Simulation summary

At the derived from a search for surface states (r2SCAN) level, GaPO₄ (Pbca, No. 61) shows a share of the crystal's semilocal gap that the face keeps of 95 %.

At the derived from a search for surface states (r2SCAN) level, BeGeN₂ (Pna2₁, No. 33) (remark: may differ on a face or cut of like energy) shows a share of the crystal's semilocal gap that the face keeps of 73 %.

At the derived from a search for surface states (r2SCAN) level, BeGaAl₂GeN₅ (Cmc2₁, No. 36) shows a share of the crystal's semilocal gap that the face keeps of 100 %.

According to derived from a search for surface states (r2SCAN+rVV10), Be₂TeSe (Pna2₁, No. 33) (remark: may differ on a face or cut of like energy) has a share of the crystal's semilocal gap that the face keeps of 93 %.

According to derived from a search for surface states (r2SCAN+rVV10), Be₄TeSe₃ (Pmn2₁, No. 31) (remark: may differ on a face or cut of like energy) has a share of the crystal's semilocal gap that the face keeps of 93 %.

At the derived from a search for surface states (r2SCAN) level, SrGeO₂(OH)₂ (Fdd2, No. 43) (remark: may differ on a face or cut of like energy) shows a share of the crystal's semilocal gap that the face keeps of 92 %.

According to derived from a search for surface states (r2SCAN), Zn₂Be₂Se₃S (C2, No. 5) (remark: may differ on a face or cut of like energy) has a share of the crystal's semilocal gap that the face keeps of 96 %.

According to derived from a search for surface states (r2SCAN), antifluorite Mg₂C has a share of the crystal's semilocal gap that the face keeps of 96 %.

According to derived from a search for surface states (r2SCAN), GaAl₂Si₂As₃ (Pmn2₁, No. 31) has a share of the crystal's semilocal gap that the face keeps of 78 %.

According to derived from a search for surface states (r2SCAN+rVV10), CaPbS₂ (calcium lead sulfide) (Cmmm, No. 65) (remark: may differ on a face or cut of like energy) has a share of the crystal's semilocal gap that the face keeps of 98 %.

At the derived from a search for surface states (r2SCAN+rVV10) level, Be₃TeSe₂ (Imm2, No. 44) (remark: may differ on a face or cut of like energy) shows a share of the crystal's semilocal gap that the face keeps of 91 %.

According to derived from a search for surface states (r2SCAN), MgBeTe2 (I-42d) (remark: may differ on a face or cut of like energy) has a share of the crystal's semilocal gap that the face keeps of 100 %.